According to HSE06+D3, monoclinic Cs2SeS4 in C2, monoclinic has an enthalpy of formation of -0.69 eV/atom.

According to r²SCAN, trigonal Co8NiCu6 in P3m1, trigonal has a density of 9.14 g cm⁻³, a formation energy ΔE_cp relative to the most competing phases of 23 meV/atom, a cohesive energy of 4.37 eV/atom and an electronic density of states at the Fermi level N(E_F) of 0.61 per eV per atom.

According to r²SCAN, monoclinic Li11Ti24N36 in P2/m, monoclinic has an enthalpy of formation of -1.57 eV/atom.

According to r²SCAN, orthorhombic Ti2ZnN in Cmcm, orthorhombic has a density of 5.77 g cm⁻³, a formation energy ΔE_cp relative to the most competing phases of -8 meV/atom, a cohesive energy of 5.08 eV/atom and an electronic density of states at the Fermi level N(E_F) of 0.52 per eV per atom.

At the r²SCAN level, the trigonal SmZr2N3(10-11) surface in P-3m1, trigonal shows a surface energy γ of 1.82 J m-2.

According to r²SCAN, trigonal Ti5Sb6 in P-31c, trigonal has a shear modulus μ of 46 GPa and a Young's modulus of 114 GPa.

At the r²SCAN level, the monoclinic Co2NiPt3(001) surface in C2/m, monoclinic shows a work function of 4.98 eV.

According to r2SCAN+U, Cu3Mn2Ta2O12 in Pn-3 has a formation energy ΔE_cp relative to the most competing phases of 12 meV/atom.

At the r2SCAN+rVV10 level, orthorhombic ordered Cs0.25Na0.75InTe2 in Pccm, orthorhombic shows a shear modulus μ of 10 GPa and a Young's modulus of 27 GPa.

At the an optimally tuned hybrid (PBE-based) level, monoclinic NaInSnTeSe6 in C2, monoclinic shows an optimally tuned α_SR of 22.2 % and a WF spread Ω for the orbital used to tune the hybrid of 5.19 Å².

At the r2SCAN+rVV10 level, trigonal Sc4Zr9S24 in P-3m1, trigonal shows an enthalpy of formation of -1.88 eV/atom.

At the r²SCAN level, the trigonal IrCuGa3(11-20) surface in P3m1, trigonal shows a work function of 4.82 eV.

According to r2SCAN+rVV10, trigonal Mn2AlN3 in P3m1, trigonal has a density of 4.65 g cm⁻³, a cohesive energy of 5.02 eV/atom and an electronic density of states at the Fermi level N(E_F) of 0.241 per eV per atom.

According to r2SCAN+rVV10, a neutral tellurium vacancy (V_{Te}) in monoclinic LiZn3In5Te2Se9 in C2, monoclinic (tellurium chemical potential at its upper limit) has a defect formation enthalpy ΔH_f of 3.06 eV.

According to the study of adsorption in HSE06 (starting from r2SCAN's structures), the orthorhombic LiMg4CoF12(310) surface in P2_12_12, orthorhombic has an adsorption energy E_ads of CO calculated with the HSE06 hybrid functional of -0.52 eV.

According to HSE06, triclinic Ba12MoSn2SbP12 in P1, triclinic has a calculated electronic band gap of 0.57 eV.

According to r²SCAN, the (110) surface of AuAlTe2 in I-42d has an ionization potential of 5.24 eV.

According to HSE06, triclinic Bi2Mg8O11 in P-1, triclinic has an enthalpy of formation of -2.36 eV/atom.

According to r²SCAN, the orthorhombic CdCoO3(112) surface in Pnma, orthorhombic (remark: may be polar) has a surface energy γ of 0.87 J m-2.

At the r²SCAN level, a neutral oxygen vacancy (V_{O}) in orthorhombic ordered K0.5Na0.5BTeO5 in Pna2_1, orthorhombic (oxygen chemical potential at its upper limit) shows a defect formation enthalpy ΔH_f of 1.90 eV.

At the RPBE level, the tetragonal Ti9MoN10(001) surface in P4/m, tetragonal shows an E_ads of CO (RPBE) of -1.47 eV.

According to r2SCAN+rVV10, orthorhombic ordered Sc2Se2.5S0.5 in F222, orthorhombic has a V/N of 23.4 Å^3/atom.

According to r2SCAN+rVV10, triclinic EuGe15SiTe31 in P1, triclinic has an enthalpy of formation of -0.08 eV/atom.

At the r²SCAN level, tetragonal Ta4Re3Pd in P4/mmm, tetragonal shows an enthalpy of formation of -0.36 eV/atom.